PET-OMat-S (machine-learned potential) gives a (110)-oriented TiSe surface (Pnma) (7.5-Å-thick slab) a surface energy σ of 1.03 J/m2. r2SCAN meta-GGA predicts that RuTa$_2$ (I4/mmm) has a volume per atom of 16.5 Å³ per atom. HSE06 hybrid DFT gives manganese replacing tantalum (Mn$_\text{Ta}$) in MoWNbTa (Cmm2) (1 in every 9 substituted) a N(E) within ~0.4 eV of E$_F$ of 0.521 states/eV per atom. DFT-LDA predicts that the (10-10) surface of Mg3Y3Zn2Al (P-62m) (6.6 Å film) has a N(E) within ~0.2 eV of E$_F$ of 1.027 states/eV per atom.